With a mean-field microkinetic model on optB88-vdW//rev-vdW-DF2 (worse than guessing on published processes), we obtain for thermal AB-cycle ALD of Ti5Si3 (A = Ti(CH3)Cl3, B = SiH4) on Si/Ti-terminated Ti5Si3(0001) (doses: 10 Pa for 2 s then 100 Pa for 10 s, with 5 s purges) (remark: this model missed its lab check; growth from the precursor alone may be false; the model has no sink for the precursor's carbon, so any that stays limits growth; saturation is unsure, as dense layers rebuild the surface; no growth of Ti5Si3, with solid C favoured; that may be false, as this functional puts deposition too far uphill; not yet steady) a net areal density of Si atoms added per cycle at 200 °C of 0.067 atoms/nm² and a net areal density of Ti atoms added per cycle at 200 °C of 0.00 atoms/nm².

With a mean-field microkinetic model on rev-vdW-DF2 (worse than guessing on published processes), we obtain for thermal ALD of ZrSi2 on Si-terminated ZrSi2(021) (axes c < a < b) from Zr(CH3O)(MeCp)2(CH3), then SiH3Cl (doses: 10 Pa for 2 s then 100 Pa for 10 s, with 5 s purges) (remark: this model missed its lab check; the model has no sink for the precursor's carbon, so any that stays limits growth; no growth of ZrSi2, with solid SiC favoured; that may be false, as this functional puts deposition too far uphill) a net areal density of Si atoms added per cycle at 100 °C of 0.00 atoms/nm², a net areal density of Zr atoms added per cycle at 100 °C of 0.00 atoms/nm², a net areal density of Si atoms added per cycle at 200 °C of 0.00 atoms/nm², a net areal density of Zr atoms added per cycle at 200 °C of 0.00 atoms/nm², a net areal density of Si atoms added per cycle at 300 °C of 0.00 atoms/nm² and a net areal density of Zr atoms added per cycle at 300 °C of 0.00 atoms/nm².

Calculations on thermal ALD of TiSi2 on Si/Ti-terminated C54-TiSi2(131) (axes a < b < c) from Ti(CH3)2Cp2, then SiH2I2 (doses: 10 Pa for 2 s then 100 Pa for 10 s, with 5 s purges) with a mean-field microkinetic model on rev-vdW-DF2 (worse than guessing on published processes) (remark: this model missed its lab check; the model has no sink for the precursor's carbon, so any that stays limits growth; saturation is unsure, as dense layers rebuild the surface; no growth of TiSi2, with solid SiC favoured; that may be false, as this functional puts deposition too far uphill) yield a net areal density of Si atoms added per cycle at 100 °C of 0.00 atoms/nm², a net areal density of Ti atoms added per cycle at 100 °C of 0.00 atoms/nm², a net areal density of Si atoms added per cycle at 400 °C of 0.00 atoms/nm² and a net areal density of Ti atoms added per cycle at 400 °C of 0.00 atoms/nm².

With a mean-field microkinetic model on RPBE//rev-vdW-DF2 (worse than guessing on published processes), we obtain for thermal ALD of Ni2Si on Ni-terminated δ-Ni2Si(100) (axes b < a < c) from Ni(EtCp)2, then SiH2Cl2 (doses: 10 Pa for 2 s then 100 Pa for 10 s, with 5 s purges) (remark: this model missed its lab check; growth from the precursor alone may be false; the model has no sink for the precursor's carbon, so any that stays limits growth; some by-products' volatility is assumed; no growth of Ni2Si; that may be false, as this functional puts deposition too far uphill) a net areal density of Si atoms added per cycle at 300 °C of 0.0052 atoms/nm².